Relaxed structures from a DFT study of a P vacancy near the interface of pseudomorphic In0.5Ga0.5As on InP(001)

They can include metastable forms and reference structures, such as a clean host or a free molecule. Learned potentials proposed many of the starting structures, and made any amorphous part.

A periodic cell (As112Ga48In144P79, net moment 1 μB), relaxed in HSE06:
383
Lattice="11.8138 11.8138 0 -11.8138 11.8138 0 0 0 35.5036" pbc="T T T"
As -1.536 1.566 0.732
As 1.536 4.339 0.738
As -7.444 7.47 0.732
As -1.536 7.473 0.741
As 4.373 7.474 0.741
As -4.373 10.242 0.739
As 1.535 10.243 0.742
As 7.442 10.243 0.738
As -7.441 13.381 0.735
As -1.536 13.377 0.74
As 4.371 13.379 0.741
As -4.371 16.15 0.735
As 1.533 16.147 0.739
As 7.441 16.149 0.733
As -1.536 19.283 0.735
As 1.535 22.054 0.723
Ga -2.953 2.951 2.22
In 0.001 5.905 2.175
Ga -8.861 8.86 2.215
Ga -2.954 8.859 2.225
Ga 2.954 8.859 2.227
In -5.907 11.813 2.173
In 0 11.812 2.177
In 5.908 11.811 2.175
Ga -8.859 14.766 2.222
Ga -2.954 14.765 2.224
Ga 2.953 14.765 2.225
In -5.905 17.718 2.174
In 0 17.718 2.173
In 5.906 17.718 2.17
Ga -2.952 20.671 2.222
In 0.001 23.622 2.165
As -1.598 4.451 3.668
As 4.311 4.452 3.669
As -4.312 7.358 3.668
As 1.598 7.359 3.671
As -7.506 10.358 3.665
As -1.598 10.359 3.671
As 4.311 10.359 3.671
As 10.219 10.359 3.666
As -10.217 13.263 3.664
As -4.311 13.266 3.669
As 1.597 13.266 3.672
As 7.505 13.266 3.668
As -1.597 16.266 3.67
As 4.31 16.267 3.669
As -4.309 19.172 3.669
As 1.597 19.174 3.665
In 0.001 2.95 5.115
In -5.908 8.86 5.116
In 0 8.859 5.119
In 5.909 8.859 5.119
In -5.907 14.766 5.119
In 0 14.768 5.12
In 5.908 14.767 5.117
In 0.001 20.674 5.117
Ga -2.954 5.905 5.158
Ga 2.955 5.905 5.16
Ga -8.861 11.812 5.157
Ga -2.954 11.814 5.16
Ga 2.954 11.814 5.161
Ga 8.863 11.813 5.158
Ga -2.952 17.72 5.16
Ga 2.953 17.722 5.158
As -4.322 4.422 6.61
As 1.584 4.419 6.609
As -1.585 7.39 6.609
As 4.324 7.39 6.61
As -10.229 10.329 6.61
As -4.325 10.329 6.61
As 1.584 10.329 6.61
As 7.494 10.329 6.61
As -7.492 13.297 6.61
As -1.585 13.299 6.611
As 4.324 13.299 6.61
As 10.231 13.297 6.61
As -4.322 16.236 6.611
As 1.584 16.239 6.612
As -1.583 19.206 6.611
As 4.322 19.207 6.611
In 0.002 0 8.083
Ga -2.952 2.954 8.081
Ga 2.954 2.952 8.083
In -5.906 5.908 8.08
In 0.001 5.906 8.079
In 5.908 5.907 8.083
Ga -8.861 8.862 8.084
Ga -2.954 8.861 8.081
Ga 2.954 8.86 8.081
Ga 8.863 8.861 8.084
In -5.908 11.814 8.083
In 0.001 11.815 8.08
In 5.909 11.815 8.081
Ga -2.954 14.768 8.083
Ga 2.955 14.769 8.081
In 0.001 17.724 8.085
As 1.591 7.384 9.55
As -1.591 4.431 9.552
As 4.316 4.43 9.553
As -4.316 7.385 9.552
As -7.499 10.339 9.556
As -1.592 10.338 9.55
As 4.317 10.338 9.55
As 10.225 10.338 9.556
As -10.221 13.29 9.557
As -4.317 13.292 9.554
As 1.592 13.292 9.551
As 7.5 13.292 9.553
As -1.592 16.246 9.554
As 4.317 16.246 9.553
As -4.314 19.198 9.554
As 1.591 19.201 9.558
In 0 2.956 11.024
Ga -2.953 5.909 11.023
Ga 2.953 5.909 11.021
In -5.906 8.861 11.024
In 0.001 8.862 11.02
In 5.908 8.862 11.023
Ga -8.86 11.815 11.031
Ga -2.953 11.815 11.022
Ga 2.955 11.815 11.02
Ga 8.862 11.817 11.024
In -5.907 14.769 11.027
In 0.002 14.769 11.022
In 5.909 14.77 11.024
Ga -2.953 17.722 11.027
Ga 2.955 17.722 11.025
In 0.002 20.68 11.033
As -4.321 4.441 12.497
As 1.583 4.443 12.494
As -1.584 7.38 12.492
As 4.322 7.378 12.492
As -10.228 10.349 12.509
As -4.322 10.347 12.494
As 1.585 10.347 12.491
As 7.492 10.347 12.493
As -7.492 13.288 12.502
As -1.583 13.284 12.492
As 4.325 13.283 12.492
As 10.23 13.288 12.496
As -4.324 16.254 12.5
As 1.586 16.251 12.494
As -1.584 19.191 12.499
As 4.326 19.19 12.497
Ga -2.951 2.959 13.949
Ga 2.951 2.963 13.95
Ga -2.952 8.864 13.944
Ga 2.953 8.862 13.943
Ga 8.858 8.864 13.947
Ga -2.951 14.767 13.946
Ga 2.955 14.764 13.944
In 0.001 0.015 13.997
In -5.903 5.91 13.992
In 0.001 5.915 13.986
In 5.903 5.912 13.99
Ga -8.856 8.855 13.955
In -5.904 11.816 13.989
In 0.002 11.816 13.984
In 5.908 11.816 13.986
In 0.003 17.72 13.987
As -1.595 4.418 15.438
As 4.302 4.419 15.442
As -4.306 7.413 15.439
As 1.596 7.415 15.436
As -7.503 10.319 15.439
As -1.596 10.318 15.433
As 4.311 10.315 15.432
As 10.22 10.316 15.434
As -10.225 13.34 15.45
As -4.305 13.314 15.438
As 1.599 13.312 15.434
As 7.504 13.316 15.435
As -1.592 16.218 15.436
As 4.313 16.216 15.434
As -4.315 19.227 15.439
As 1.605 19.205 15.444
Ga -2.947 5.916 16.887
Ga 2.947 5.92 16.893
In -5.903 8.865 16.934
In 0.002 8.872 16.932
In 5.899 8.866 16.938
Ga -8.866 11.824 16.874
Ga -2.948 11.814 16.886
Ga 2.952 11.807 16.88
Ga 8.865 11.82 16.878
In -5.909 14.772 16.922
In 0.004 14.764 16.933
In 5.908 14.767 16.934
Ga -2.953 17.722 16.872
Ga 2.957 17.695 16.897
In 0.007 20.672 16.921
In 0.005 2.996 16.959
As -4.37 4.526 18.362
As 1.513 4.592 18.416
As -1.53 7.309 18.375
As 4.355 7.309 18.381
As -10.278 10.431 18.356
As -4.369 10.434 18.373
As 1.536 10.432 18.372
As 7.451 10.427 18.363
As -7.458 13.216 18.355
As -1.523 13.195 18.374
As 4.374 13.189 18.366
As 10.284 13.21 18.361
As -4.373 16.339 18.355
As 1.556 16.287 18.397
As -1.52 19.095 18.352
As 4.372 19.103 18.361
In -2.937 2.973 19.919
In 2.943 2.978 19.914
In -2.949 8.864 19.939
In -2.958 14.767 19.909
In -2.931 20.67 19.905
In 2.949 20.67 19.913
In 0.006 0.007 19.96
In 5.905 5.911 19.958
In 2.927 8.861 19.957
In -5.93 11.821 19.952
In 0.008 11.811 19.993
In 5.921 11.822 19.968
In 2.953 14.691 19.984
In 0.008 17.703 19.958
In 5.901 17.714 19.966
In 0.008 6.019 20.06
P 1.47 1.51 21.41
P -1.462 4.436 21.423
P 4.409 4.445 21.415
P -4.448 7.407 21.416
P -7.387 10.316 21.409
P -1.479 10.338 21.443
P 4.472 10.286 21.415
P -4.479 13.338 21.394
P 7.397 13.318 21.412
P -1.448 16.191 21.409
P 4.435 16.208 21.42
P -4.396 19.195 21.396
P 1.472 19.208 21.409
P -1.459 22.13 21.407
P 1.522 13.181 21.531
P 1.405 7.583 21.577
In -3.003 11.839 22.837
In 0.006 2.97 22.908
In -2.948 5.931 22.871
In 2.924 5.961 22.859
In 5.963 8.838 22.885
In -5.92 8.862 22.907
In -8.867 11.818 22.862
In 8.878 11.816 22.866
In 0.012 14.721 22.903
In -5.936 14.791 22.9
In 5.919 14.762 22.902
In -2.928 17.695 22.862
In 2.947 17.706 22.87
In 0.006 20.669 22.9
In 3.018 11.632 23.035
In -0.005 9.163 23.201
P 4.45 7.389 24.328
P -1.495 13.25 24.332
P -4.421 16.244 24.349
P -1.471 1.478 24.356
P -4.419 4.443 24.358
P 1.482 4.462 24.355
P -1.489 7.41 24.373
P -10.332 10.343 24.354
P -4.437 10.343 24.354
P 7.41 10.343 24.354
P -7.399 13.289 24.353
P 4.452 13.269 24.38
P 1.482 16.224 24.352
P -1.471 19.179 24.351
P 4.414 19.181 24.355
In -0.022 11.518 25.543
In 3 9.036 25.644
In -2.931 2.974 25.826
In 2.947 2.966 25.818
In 0.01 5.949 25.823
In -3.005 8.829 25.849
In -11.808 11.817 25.827
In -5.92 11.809 25.82
In 5.959 11.83 25.843
In -2.952 14.743 25.819
In 2.922 14.71 25.829
In -5.898 17.724 25.824
In 0.005 17.702 25.818
In 5.877 17.693 25.826
In -2.936 20.67 25.822
In 2.946 20.667 25.827
P 1.405 13.114 27.133
P 1.521 7.506 27.179
P 1.477 1.485 27.296
P 4.429 4.443 27.286
P -1.456 4.457 27.295
P -4.476 7.354 27.311
P -7.393 10.334 27.297
P -1.496 10.308 27.273
P 4.454 10.361 27.28
P -4.445 13.286 27.291
P 7.418 13.309 27.309
P -1.471 16.218 27.282
P 4.403 16.204 27.29
P -4.416 19.191 27.292
P 1.473 19.183 27.296
P -1.465 22.149 27.298
In 2.952 5.977 28.7
In 0.006 8.86 28.735
In -2.957 11.806 28.748
In 2.927 11.811 28.725
In 0.004 14.661 28.672
In 0.007 2.969 28.766
In -2.959 5.904 28.77
In -5.931 8.85 28.775
In 5.914 8.853 28.753
In -8.865 11.815 28.767
In 8.88 11.816 28.775
In -5.914 14.772 28.762
In 5.903 14.76 28.768
In -2.942 17.702 28.761
In 2.942 17.693 28.765
In 0.005 20.665 28.767
P -1.469 1.493 30.243
P 1.497 4.469 30.199
P -1.473 7.393 30.223
P 4.425 7.4 30.228
P -4.429 10.321 30.228
P 1.48 10.325 30.225
P 7.392 10.329 30.23
P -7.391 13.3 30.236
P -1.482 13.276 30.223
P 4.406 13.281 30.215
P -4.425 16.232 30.234
P 1.459 16.168 30.183
P 7.385 16.231 30.241
P -1.479 19.191 30.234
P 4.407 19.184 30.241
P 1.482 22.14 30.24
In 2.953 2.979 31.705
In 0.003 5.911 31.683
In 5.906 5.908 31.683
In -2.95 8.858 31.718
In 2.951 8.865 31.724
In -11.808 11.816 31.695
In -5.908 11.81 31.686
In 0 11.8 31.686
In 5.897 11.807 31.679
In -2.949 14.756 31.716
In 2.945 14.753 31.714
In 8.86 14.765 31.732
In 0.003 17.677 31.66
In 5.903 17.714 31.695
In -2.951 20.668 31.723
In 2.946 20.663 31.731
P -1.467 4.454 33.18
P 4.437 4.456 33.182
P -4.434 7.36 33.179
P 1.472 7.364 33.184
P -7.38 10.352 33.18
P -1.472 10.352 33.185
P 4.435 10.356 33.185
P 10.344 10.354 33.181
P -10.336 13.285 33.173
P -4.434 13.264 33.179
P 1.468 13.26 33.183
P 7.371 13.262 33.178
P -1.471 16.252 33.179
P 4.427 16.252 33.177
P 1.461 19.148 33.168
P -4.437 19.174 33.181
In 0.002 2.955 34.635
In -5.906 8.857 34.634
In 0 8.858 34.639
In 5.907 8.857 34.637
In -5.906 14.765 34.631
In 0 14.758 34.637
In 5.903 14.761 34.634
In -0.001 20.658 34.625
In -2.952 5.906 34.681
In 2.954 5.909 34.684
In -8.859 11.819 34.673
In -2.954 11.81 34.683
In 2.952 11.81 34.685
In 8.858 11.809 34.678
In -2.952 17.715 34.676
In 2.95 17.711 34.679

A periodic cell (As112Ga48In144P79, charge -1), relaxed in HSE06:
383
Lattice="11.8138 11.8138 0 -11.8138 11.8138 0 0 0 35.5036" pbc="T T T"
As -1.539 1.566 0.727
As 1.534 4.337 0.734
As -7.439 7.475 0.727
As -1.534 7.476 0.736
As 4.368 7.473 0.736
As -4.367 10.247 0.735
As 1.535 10.245 0.737
As 7.436 10.242 0.734
As -7.438 13.383 0.732
As -1.532 13.383 0.736
As 4.37 13.381 0.736
As -4.372 16.152 0.732
As 1.535 16.153 0.734
As 7.441 16.152 0.727
As -1.539 19.286 0.732
As 1.535 22.058 0.719
Ga 2.954 2.952 2.218
In -5.907 5.906 2.165
In 0 5.906 2.17
In 5.906 5.905 2.169
Ga -2.953 8.86 2.221
Ga 2.952 8.859 2.222
Ga 8.858 8.859 2.218
In -11.811 11.813 2.16
In -5.905 11.814 2.168
In 0 11.813 2.172
In 5.905 11.812 2.171
Ga -2.953 14.767 2.219
Ga 2.953 14.767 2.22
Ga 8.859 14.766 2.215
In -0.002 17.72 2.168
Ga 2.95 20.673 2.21
As -1.598 4.451 3.665
As 4.31 4.452 3.667
As -4.312 7.359 3.666
As 1.596 7.359 3.669
As -7.507 10.359 3.661
As -1.598 10.361 3.67
As 4.309 10.359 3.67
As 10.219 10.361 3.662
As -10.218 13.265 3.664
As -4.31 13.268 3.667
As 1.597 13.268 3.669
As 7.504 13.267 3.666
As -1.598 16.268 3.667
As 4.31 16.269 3.666
As -4.311 19.173 3.667
As 1.596 19.175 3.664
In 0 2.952 5.115
In -5.91 8.86 5.114
In -0.001 8.86 5.117
In 5.908 8.859 5.118
In -5.908 14.766 5.117
In -0.001 14.768 5.117
In 5.907 14.767 5.115
In 0 20.675 5.114
Ga -2.955 5.906 5.156
Ga 2.953 5.905 5.159
Ga -8.862 11.812 5.155
Ga -2.955 11.814 5.159
Ga 2.953 11.814 5.159
Ga 8.862 11.813 5.155
Ga -2.954 17.721 5.159
Ga 2.953 17.722 5.157
As -4.324 4.422 6.609
As 1.583 4.42 6.61
As -1.586 7.39 6.609
As 4.323 7.39 6.611
As -10.231 10.329 6.61
As -4.327 10.329 6.61
As 1.583 10.329 6.61
As 7.493 10.329 6.61
As -7.493 13.296 6.61
As -1.586 13.299 6.611
As 4.323 13.299 6.609
As 10.23 13.297 6.61
As -4.324 16.236 6.611
As 1.583 16.238 6.61
As -1.584 19.206 6.61
As 4.321 19.206 6.611
In -0.001 -0.001 8.085
Ga -2.954 2.953 8.082
Ga 2.952 2.952 8.084
In -5.908 5.907 8.082
In -0.001 5.906 8.082
In 5.907 5.906 8.085
Ga -8.862 8.861 8.086
Ga -2.956 8.86 8.081
Ga 2.953 8.86 8.082
Ga 8.862 8.86 8.086
In -5.911 11.813 8.085
In -0.001 11.814 8.082
In 5.907 11.814 8.081
Ga -2.955 14.768 8.085
Ga 2.953 14.768 8.082
In -0.001 17.722 8.085
As -1.593 4.43 9.554
As 4.315 4.428 9.555
As -4.317 7.383 9.553
As 1.59 7.383 9.552
As -7.502 10.337 9.56
As -1.593 10.336 9.552
As 4.314 10.337 9.552
As 10.224 10.336 9.56
As -10.223 13.29 9.557
As -4.317 13.291 9.555
As 1.59 13.291 9.552
As 7.497 13.291 9.554
As -1.593 16.245 9.556
As 4.315 16.244 9.554
As -4.316 19.197 9.556
As 1.59 19.199 9.557
In -0.002 2.954 11.03
Ga -2.954 5.907 11.027
Ga 2.952 5.907 11.026
In -5.905 8.86 11.03
In 0 8.861 11.025
In 5.905 8.861 11.027
Ga -8.864 11.815 11.036
Ga -2.953 11.813 11.025
Ga 2.951 11.814 11.024
Ga 8.857 11.815 11.029
In -5.907 14.768 11.032
In -0.001 14.767 11.027
In 5.906 14.768 11.029
Ga -2.955 17.721 11.032
Ga 2.954 17.721 11.028
In 0.002 20.674 11.038
As -4.324 4.44 12.5
As 1.583 4.439 12.497
As -1.582 7.375 12.496
As 4.32 7.377 12.496
As -10.231 10.347 12.513
As -4.319 10.344 12.498
As 1.583 10.346 12.495
As 7.484 10.348 12.498
As -7.489 13.283 12.505
As -1.584 13.281 12.496
As 4.319 13.284 12.496
As 10.225 13.285 12.5
As -4.323 16.251 12.505
As 1.583 16.253 12.497
As -1.588 19.191 12.505
As 4.326 19.187 12.499
Ga -2.957 2.956 13.957
Ga 2.951 2.957 13.954
In -5.905 5.907 14
In 0.001 5.908 13.995
In 5.902 5.91 13.995
Ga -8.847 8.861 13.958
Ga -2.945 8.862 13.953
Ga 2.952 8.863 13.952
Ga 8.85 8.864 13.955
In -5.899 11.813 13.997
In -0.001 11.813 13.994
In 5.896 11.813 13.995
In 11.797 11.813 14.004
Ga -2.95 14.763 13.956
Ga 2.95 14.768 13.952
In -0.001 17.718 13.996
As -1.596 4.409 15.443
As 4.305 4.413 15.445
As -4.3 7.407 15.441
As 1.597 7.409 15.44
As -1.589 10.31 15.445
As 4.301 10.316 15.444
As -10.215 13.307 15.437
As -4.298 13.304 15.448
As 1.594 13.315 15.44
As 7.489 13.318 15.441
As -1.594 16.214 15.446
As 4.307 16.22 15.442
As -4.323 19.23 15.444
As 1.593 19.23 15.434
As -7.474 10.301 15.453
As 10.182 10.326 15.455
In -0.002 2.945 16.932
Ga -2.946 5.915 16.897
Ga 2.95 5.917 16.901
Ga -8.849 11.803 16.875
Ga -2.937 11.808 16.908
Ga 2.938 11.813 16.898
Ga 8.807 11.814 16.919
In -5.905 14.767 16.926
In 5.897 14.764 16.948
Ga -2.958 17.724 16.876
Ga 2.954 17.734 16.878
In -0.01 20.687 16.924
In -5.854 8.869 16.973
In 0.013 8.864 16.951
In 5.893 8.866 16.953
In 0.003 14.758 16.953
As -4.372 4.523 18.366
As 1.54 4.504 18.365
As -1.518 7.293 18.384
As 4.348 7.319 18.395
As -10.279 10.43 18.358
As -4.279 10.393 18.434
As 1.535 10.432 18.393
As 7.35 10.467 18.43
As -7.417 13.171 18.352
As -1.513 13.175 18.398
As 4.351 13.204 18.381
As 10.265 13.193 18.363
As -4.373 16.338 18.357
As 1.529 16.361 18.359
As -1.56 19.135 18.353
As 4.383 19.115 18.36
In -8.85 8.87 19.917
In 8.818 8.878 19.916
In -8.851 14.73 19.901
In 8.836 14.745 19.925
In -2.949 14.769 19.914
In 2.95 14.799 19.927
In -0.01 17.761 19.948
In -5.884 5.933 19.97
In 0 5.882 19.979
In 5.899 5.908 19.959
In 2.942 8.886 20.001
In -5.868 11.8 19.965
In 0.012 11.793 20.046
In 11.802 11.806 19.965
In -2.798 8.879 20.059
In 5.751 11.798 20.098
P 1.471 1.481 21.408
P -1.48 4.378 21.412
P 1.491 7.345 21.425
P -4.399 7.414 21.427
P 7.315 7.452 21.415
P -7.357 10.314 21.412
P 10.32 10.319 21.411
P -4.378 13.271 21.418
P 7.339 13.304 21.423
P 1.443 13.387 21.415
P -7.337 16.153 21.383
P -1.515 16.298 21.384
P 4.444 16.256 21.41
P 1.471 19.238 21.409
P -1.226 10.22 21.638
P 4.19 10.422 21.636
In 2.994 5.829 22.825
In -0.002 2.933 22.909
In -2.935 5.895 22.876
In -5.873 8.872 22.914
In 5.803 8.895 22.906
In -8.85 11.805 22.863
In -2.853 11.783 22.869
In 8.825 11.804 22.875
In -5.864 14.726 22.898
In 5.89 14.784 22.91
In -0.046 14.852 22.864
In 2.955 17.743 22.872
In -3.001 17.77 22.86
In -0.011 20.685 22.9
In 2.554 11.941 23.249
In 0.4 8.751 23.292
P 4.404 7.321 24.332
P -1.462 13.338 24.332
P -4.425 16.253 24.346
P -4.424 4.438 24.361
P 1.481 4.413 24.353
P -1.458 7.327 24.372
P -7.372 7.395 24.355
P -10.332 10.345 24.353
P -4.375 10.345 24.353
P 7.338 10.344 24.353
P -7.373 13.267 24.352
P 4.405 13.34 24.376
P 10.315 13.266 24.354
P 1.482 16.278 24.353
P -1.499 19.209 24.352
In 0.392 11.926 25.432
In 2.563 8.738 25.453
In 5.889 5.892 25.815
In -5.864 5.951 25.827
In -8.85 8.871 25.825
In -2.851 8.893 25.819
In 8.825 8.87 25.812
In -5.873 11.806 25.812
In 5.805 11.781 25.82
In 11.802 11.805 25.826
In -8.86 14.747 25.816
In 8.816 14.723 25.826
In -2.936 14.783 25.814
In -0.002 17.743 25.816
In -0.044 5.829 25.861
In 2.995 14.847 25.862
P 4.195 10.234 27.076
P -1.237 10.439 27.073
P -1.517 4.359 27.32
P 1.449 7.313 27.291
P -4.372 7.426 27.286
P 7.347 7.389 27.28
P -7.36 10.341 27.293
P 10.316 10.334 27.293
P 7.323 13.248 27.287
P -10.339 13.273 27.296
P -4.396 13.285 27.28
P 1.5 13.35 27.278
P -7.376 16.213 27.295
P -1.481 16.274 27.294
P 4.472 16.315 27.321
P 1.476 19.216 27.296
In 5.761 8.873 28.632
In -2.807 11.799 28.63
In 0.009 8.883 28.682
In 2.943 11.79 28.683
In 0.006 14.79 28.746
In -0.011 2.916 28.777
In -2.949 5.906 28.765
In 2.948 5.876 28.755
In -5.866 8.876 28.759
In -8.85 11.806 28.762
In 8.819 11.798 28.76
In -5.886 14.746 28.756
In 5.901 14.767 28.764
In -2.974 17.741 28.755
In 2.964 17.758 28.778
In -0.01 20.683 28.762
P 1.474 4.397 30.238
P -7.363 7.42 30.242
P -1.462 7.412 30.201
P 4.403 7.385 30.215
P -10.332 10.33 30.238
P 1.482 10.329 30.205
P 7.3 10.297 30.167
P -4.336 10.362 30.166
P -7.375 13.288 30.235
P -1.459 13.3 30.213
P 4.405 13.274 30.2
P 10.306 13.268 30.243
P -4.425 16.237 30.231
P 7.388 16.236 30.239
P 1.488 16.258 30.232
P -1.494 19.212 30.234
In -5.852 11.807 31.646
In -5.903 5.91 31.689
In 0.001 5.915 31.665
In 5.897 5.912 31.669
In -8.849 8.872 31.728
In -2.937 8.866 31.698
In 2.939 8.862 31.704
In 8.806 8.865 31.682
In 0.015 11.811 31.667
In 5.889 11.807 31.663
In 11.802 11.801 31.691
In -8.858 14.753 31.724
In -2.943 14.761 31.703
In 2.951 14.758 31.7
In 8.856 14.764 31.726
In -0.002 17.731 31.684
P -1.468 4.456 33.172
P 4.435 4.45 33.175
P -4.423 7.372 33.171
P 1.468 7.361 33.177
P 10.309 10.344 33.163
P -7.344 10.371 33.163
P -1.461 10.361 33.173
P 4.426 10.354 33.174
P -10.347 13.258 33.182
P -4.422 13.27 33.175
P 1.473 13.269 33.177
P 7.364 13.259 33.171
P -1.469 16.264 33.175
P 4.432 16.259 33.171
P -4.45 19.174 33.176
P 1.473 19.185 33.18
In 0 2.955 34.626
In -5.898 8.862 34.626
In 0.001 8.861 34.629
In 5.897 8.861 34.628
In -5.903 14.766 34.622
In 0.002 14.767 34.627
In 5.902 14.763 34.626
In -0.016 20.675 34.62
In -2.95 5.91 34.672
In 2.951 5.905 34.673
In -8.845 11.811 34.667
In -2.944 11.812 34.674
In 2.952 11.812 34.675
In 8.85 11.811 34.672
In -2.957 17.72 34.668
In 2.953 17.718 34.672
